Computed values

SrCo4O8 (space group C2/m), (100) surface, ending in 2 O over SrCo2, from the bulk band edges
functional: r²SCAN+U
ionization potential (IP): 5.80 eV

SrV2O5 (space group Pmmn, no. 59), (001) surface, outermost layer 2 O, subsurface Sr, from the bulk band edges
functional: DFT-HSE06
ionization potential (IP): 5.55 eV

Sr2MnZrO6 (space group Fm-3m, no. 225), (311) surface, outermost layer SrO2 (out of SrO3), subsurface Zr, from the bulk band edges
functional: r²SCAN+U
ionization potential (IP): 5.72 eV

HfTi2Pt4Sb4 (space group I-42m), (001) surface, ending in half a plane of Pt over HfSb2, from the bulk band edges
functional: DFT-HSE06
ionization potential (IP): 5.13 eV

RuP3 (space group P-1), (001) surface, ending in P over Ru, from the bulk band edges
functional: DFT-r2SCAN
ionization potential (IP): 5.43 eV

zinc-blende silicon carbide, (100) surface, outermost layer Si, subsurface C, from the bulk band edges
functional: DFT-HSE06
ionization potential (IP): 6.81 eV
lab value: SiC (cubic, F-43m): ionisation energy 7 eV (photoemission threshold)

Hg3BeS4 (space group I-42m), (001) surface, ending in half a plane of Hg over 2 S, from the bulk band edges
functional: DFT-HSE06
ionization potential (IP): 5.95 eV

Ca2TiO4 (space group Fddd, no. 70), (111) surface, outermost layer Ca, subsurface O, from the bulk band edges
functional: DFT-HSE06
ionization potential (IP): 5.26 eV

Zn2Fe3VO8 (space group C2/m, no. 12), (100) surface, outermost layer Zn, subsurface Fe2O4, from the bulk band edges
functional: r²SCAN+U
ionization potential (IP): 4.17 eV

alpha-quartz-type gallium arsenate (space group P3121, no. 152), (01-12) surface, outermost layer O, subsurface O, from the bulk band edges
functional: DFT-r2SCAN
ionization potential (IP): 8.71 eV

Ca2InRhO6 (space group P21/c, no. 14), (010) surface, outermost layer O, subsurface O and Ca, from the bulk band edges
functional: DFT-HSE06
ionization potential (IP): 6.71 eV

Sb4Se3S3 (space group Pmc21, no. 26), (011) surface, outermost layer S, subsurface S, from the bulk band edges
functional: r²SCAN+rVV10
ionization potential (IP): 6.02 eV

IrSiSe (space group P21/c, no. 14), (001) surface, outermost layer Se, subsurface Si, from the bulk band edges
functional: DFT-r2SCAN
ionization potential (IP): 5.50 eV

Ba2As2S5 (space group Pca21), (210) surface, ending in Ba (out of Ba4S2) over S, S (out of AsS3), half a plane of S, AsS2 (out of AsS3), AsS2, Ba3S2 (out of Ba4S2) and As, from the bulk band edges
functional: DFT-HSE06
ionization potential (IP): 4.99 eV

ZnInVF6 (space group C2, no. 5), (10-1) surface, outermost layer F, subsurface ZnInVF4, from the bulk band edges
functional: DFT-HSE06
ionization potential (IP): 6.91 eV

Sr2Cu3O4Br2 (space group I4/mmm, no. 139), (112) surface, outermost layer Sr, subsurface CuO2Br2, from the bulk band edges
functional: DFT-HSE06
ionization potential (IP): 4.66 eV